[a mean-field microkinetic model on RPBE//rev-vdW-DF2 (worse than guessing on published processes)] thermal ALD of W on W(110) from WOCl4, then O2, then H2, doses: 10 Pa for 2 s then 100 Pa for 10 s then 100 Pa for 10 s, with 5 s purges (remark: this model missed its lab check; saturation is unsure, as dense layers rebuild the surface; no growth of W, with solid W17O47 favoured; that may be false, as this functional puts deposition too far uphill): net W growth per cycle at 200 °C = 0.00 atoms/nm², net W growth per cycle at 300 °C = 0.00 atoms/nm², net W growth per cycle at 400 °C = 0.00 atoms/nm²